First-principles data

LaCuOSe (lanthanum copper oxyselenide) (P4/nmm, No. 129) / DFT-PBEsol / formation energy: -2.07 eV/atom
ordered Mg0.25Zn0.75S (P3m1, No. 156) / DFT-PBEsol / formation energy: -0.96 eV/atom
Cd3Mg2SeTe4 (R3m, No. 160) / PET-OMat-S (machine-learned potential) / formation energy: -0.65 eV/atom
Co2Ga2Ge (P-3m1, No. 164) / r²SCAN+rVV10 / formation energy: -0.18 eV/atom
PtNiSi (P4/nmm) / DFT-r2SCAN / formation energy: -0.66 eV/atom
TiCuAl5 (P4/mmm, No. 123) / PET-OMat-S (machine-learned potential) / formation energy: -0.23 eV/atom
GdSbO4 (P2/c, No. 13) / DFT-PBEsol / formation energy: -2.40 eV/atom
MoAlSi (P3212) / DFT-PBEsol / formation energy: -0.46 eV/atom
WRuIr2 (I-4m2) / revTPSS (remark: doubtful: it includes the strain energy of another functional's geometry) / formation energy: -0.19 eV/atom
LaTi2PdIr (I4mm, No. 107) / DFT (LDA) / formation energy: -0.63 eV/atom
In5AlN3As3 (P3m1) / PET-OMat-S (machine-learned potential) / formation energy: 0.04 eV/atom
Ga2TeS2 (I4_1md, No. 109) / r²SCAN+D3(BJ) (remark: doubtful: it includes the strain energy of another functional's geometry) / formation energy: -0.74 eV/atom
CoMoN2 (P63mc) / DFT-HSE06 (remark: doubtful) / formation energy: -0.35 eV/atom
SrMgBr2 (R-3m, No. 166) / r²SCAN-L / formation energy: -1.44 eV/atom
LaPb2 (I41/amd) / DFT-r2SCAN / formation energy: -0.49 eV/atom [experiment: LaPb2 (phase not stated): formation enthalpy -180.8 kJ/mol (direct isoperibol calorimetry)]
CsLiTeBr4Cl2 (C2, No. 5) / DFT-PBEsol / formation energy: -1.17 eV/atom
RbMg4P2Sb (P4/mmm) / DFT-PBEsol / formation energy: -0.54 eV/atom
NbMoSe3Te (P3m1) / DFT (LDA) (remark: doubtful: it includes the strain energy of another functional's geometry) / formation energy: -0.65 eV/atom
Ta3Sc2Zn (P4/mmm, No. 123) / DFT-r2SCAN / formation energy: 0.15 eV/atom
CaAgP (P6_3/mmc, No. 194) / MACE-MPA-0 (machine-learned potential) / formation energy: -0.73 eV/atom
Ca2La4CoNi3 (Cm, No. 8) / MACE-MPA-0 (machine-learned potential) / formation energy: -0.22 eV/atom
ordered Cd0.2Hg0.8Se (I-4, No. 82) / DFT-r2SCAN / formation energy: -0.35 eV/atom
SrNi3Si2 (P6/mmm, No. 191) / optB88-vdW / formation energy: -0.48 eV/atom
Cd2ZrO4 (Imma, No. 74) / vdW-DF / formation energy: -2.34 eV/atom